First-principles data

DFT-LDA predicts that wurtzite AlN with As on 2.08% of the anion sites (stress-free, Al48N47As cell) (remark: the same calculation in r2SCAN+rVV10 missed its lab check) has a kt2 (electromechanical coupling) of 8.0 %.
HSE06 hybrid DFT gives Fe-doped wurtzite GaN with Fe on 4.17% of cation sites (no applied stress, one SQS realization with cell contents Ga46Fe2N48) (remark: not checked against measurements) a kt2 (electromechanical coupling) of 1.6 %.
r2SCAN meta-GGA gives wurtzite-type GaN with lithium substituted on 8.33% and zirconium on 16.7% of the cation sites (no applied stress, one SQS realization with cell contents Ga36Zr8Li4N48) (remark: not checked against measurements) a kt2 (electromechanical coupling) of 8.4 %.
r²SCAN+rVV10 predicts that wurtzite AlN with Sr on 25% of the cation sites and Sn on 25% of the cation sites (stress-free, one quasi-random Al24Sr12Sn12N48 cell) (remark: this method missed its lab check; the gap is narrow, which makes responses unsure) has a kt2 (electromechanical coupling) of 6.7 %.
r2SCAN meta-GGA gives w-Zn0.67Mg0.33O with 4.17% Si and 4.17% compensating vacancies on the cation sublattice (no applied stress, one SQS realization with cell contents Zn28Mg16Si2O48) (remark: not checked against measurements) a kt2 (electromechanical coupling) of 13.7 %.